Within DFT-r2SCAN, LiGeTaO5 (P21/c) (at 600 K) is found to have a lattice thermal conductivity (a) of 3.8 W/(m K), a lattice thermal conductivity (b) of 2.3 W/(m K) and a lattice thermal conductivity (c) of 3.6 W/(m K).
Na4MgSi2Se6 (C2) was studied in DFT-r2SCAN, where its mean on site force constant (Na) equals 29 N/m, its mean on site force constant (Mg) equals 53 N/m, its mean on site force constant (Si) equals 257 N/m and its mean on site force constant (Se) equals 106 N/m.
Within DFT-r2SCAN, Zn$_3$BeS$_4$ (zinc beryllium sulfide) (P$\bar{4}$3m, no. 215) is found to have a highest phonon frequency of 531 cm-1, a highest longitudinal phonon frequency at gamma of 530 cm-1, a mean phonon frequency of 256 cm-1, a Debye temperature of the mean phonon frequency of 491 K, a widest phonon gap of 115 cm-1 and a zero point energy of 47.6 meV/atom.
SrCuInTe$_3$ (strontium copper indium telluride) (P2$_1$/m, no. 11) (T/K = 300) was studied in r²SCAN+rVV10, where its frequency below which heat is carried (50%) equals 29 cm-1 and its frequency below which heat is carried (90%) equals 88 cm-1.